Computed values

| crystal | symmetry | system | functional | remark | electron effective mass [m_e] |
|---|---|---|---|---|---|
| C20H8N2S4 | P21 | at 4.5 GPa | HSE12 | - | 5.22 |
| C8H26Al2N4 | P-1 | - | r2SCAN+rVV10 | - | 1.11 |
| UO2Cl2 | R-3m | - | rVV10 | doubtful | 8.93 |
| CdI3 | C2 | - | PBEsol | doubtful | 0.68 |